Computed values

titanium tungsten nitride TiWN (space group #8), Zr dopant on a Ti site (Zr_Ti) (site 1 of 2), 11.1% Zr; revTPSS; DOS within ~0.4 eV of E_F 0.397 states/eV per atom
hafnium tungsten oxide HfWO4 (space group #7); r²SCAN; DOS within ~0.4 eV of E_F 0.325 states/eV per atom
Ta-V-Cr compound TaV4Cr (space group #216); r²SCAN; DOS within ~0.4 eV of E_F 0.588 states/eV per atom
AuSn4 (space group C2/c), Sb substituting for Sn, 1 in 24; r²SCAN; DOS within ~0.4 eV of E_F 0.383 states/eV per atom
hexagonal tantalum disilicide; GGA-PBEsol; DOS within ~0.4 eV of E_F 0.300 states/eV per atom
platinum aluminum phosphide Pt5AlP (space group #123); GGA-PBEsol; DOS within ~0.4 eV of E_F 0.205 states/eV per atom
cobalt nickel silicide Co2NiSi6 (space group #164), neutral Co on the Si site (Co_Si) (next to 4 Co), 36-atom cell; vdW-DF-cx; DOS within ~0.4 eV of E_F 0.339 states/eV per atom; electron spin polarization in an energy window around E_F -2.66 %; M_tot per cell 0.912 μ_B; max. atomic spin moment m_s 0.696 μ_B
ordered LiGaSi0.5Ge0.5 (space group #115); SCAN; DOS within ~0.4 eV of E_F 0.038 states/eV per atom
ordered SnSi1.5Ge0.5C2 (space group #8), N dopant on a C site (N_C) (site 4 of 4), 1 in 12; AM05; DOS within ~0.4 eV of E_F 0.161 states/eV per atom
orthorhombic PtSi (space group Pnma), (010) surface, 7.2 Å film; r²SCAN+rVV10; DOS within ~0.4 eV of E_F 0.372 states/eV per atom
Nb-Mo-Al compound NbMoAl10 (space group #149), neutral Al-site vacancy (V_Al) (site 5 of 5), 36-atom cell; GGA-PBEsol; DOS within ~0.4 eV of E_F 0.514 states/eV per atom
WGeSi (space group #12), neutral Si-site vacancy (V_Si), 36-atom cell; r²SCAN; DOS within ~0.4 eV of E_F 0.292 states/eV per atom
fcc cobalt, Ni on a lattice site (Ni_Co), 1 in 27; r²SCAN; DOS within ~0.4 eV of E_F 0.770 states/eV per atom; electron spin polarization in an energy window around E_F -65.49 %; M_tot per cell 49.1 μ_B; max. atomic spin moment m_s 1.975 μ_B
Fe7Co (space group Im-3m); GGA-PBEsol; DOS within ~0.4 eV of E_F 0.853 states/eV per atom; electron spin polarization in an energy window around E_F 22.63 %; max. atomic spin moment m_s 2.352 μ_B
TaWCN (space group Pmm2); r²SCAN; DOS within ~0.4 eV of E_F 0.079 states/eV per atom
RuRhAl2 (space group P4/mmm), neutral Rh-on-Ru antisite, 32-atom cell; GGA-PBEsol; DOS within ~0.4 eV of E_F 0.362 states/eV per atom
Th-Rh-Ga compound ThRhGa (space group #157), neutral Th on the Rh site (Th_Rh) (next to 6 Ga and 3 Th), 27-atom cell; r²SCAN; DOS within ~0.4 eV of E_F 0.597 states/eV per atom
Mo5B2Si (space group #69), Ga dopant on a Si site (Ga_Si), 1 in 4; DFT-LDA; DOS within ~0.4 eV of E_F 0.603 states/eV per atom
ordered Ge0.5Si2.5C (space group #38); GGA-PBEsol; DOS within ~0.4 eV of E_F 0.179 states/eV per atom; ΔE_mix vs. Amm2 Ge3Si5 and Amm2 C3Si5 157.9 meV atom⁻¹
thorium digermanide (space group #65); GGA-PBEsol; DOS within ~0.4 eV of E_F 0.432 states/eV per atom
ordered Zr0.75Ti0.25N (space group #221), neutral Ti-site vacancy (V_Ti), 32-atom cell; r²SCAN; DOS within ~0.4 eV of E_F 0.359 states/eV per atom
NbMoS2Se2 (space group #187), P dopant on a Se site (P_Se), 1 in 8; GFN1-xTB (tight binding); DOS within ~0.4 eV of E_F 0.624 states/eV per atom
ZrVP (space group Pnma); r²SCAN; DOS within ~0.4 eV of E_F 0.459 states/eV per atom
ordered HfTa1.5Nb0.5N3 (space group #187), Ti dopant on a Nb site (Ti_Nb), 1 in 4; r²SCAN; DOS within ~0.4 eV of E_F 0.268 states/eV per atom
NiAs-type CrTe (space group P63/mmc); GGA-PBEsol; DOS within ~0.4 eV of E_F 0.685 states/eV per atom; electron spin polarization in an energy window around E_F 32.27 %; max. atomic spin moment m_s 3.188 μ_B; vs experiment: ordered moment 2.45 μB (NiAs type, for Cr)
Fe-Pt-Ni compound FePtNi6 (space group #123), neutral Fe-site vacancy (V_Fe), 32-atom cell; GGA-PBE; DOS within ~0.4 eV of E_F 1.292 states/eV per atom; electron spin polarization in an energy window around E_F -53.82 %; M_tot per cell 24.68 μ_B; max. atomic spin moment m_s 2.862 μ_B
MoSeTe (space group #62); GGA-PBEsol; DOS within ~0.4 eV of E_F 0.336 states/eV per atom
tantalum niobium vanadium carbide Ta3Nb2VC3 (space group #156), Ti dopant on a Nb site (Ti_Nb) (site 1 of 2), 1 in 8; GGA-PBE; DOS within ~0.4 eV of E_F 0.446 states/eV per atom
rock-salt tantalum carbide (space group #225); GGA-PBEsol; DOS within ~0.4 eV of E_F 0.319 states/eV per atom
Pt2GeSi (space group Pm), Au substituting for Pt (site 2 of 8), 1 in 16; GGA-PBEsol; DOS within ~0.4 eV of E_F 0.281 states/eV per atom
ordered Hf0.5Ti0.5Se2 (space group #164), Cl dopant on a Se site (Cl_Se) (next to 3 Hf), 25% Cl; LAK; DOS within ~0.4 eV of E_F 0.427 states/eV per atom
CaF2-type cobalt disilicide; GGA-PBE; DOS within ~0.4 eV of E_F 0.343 states/eV per atom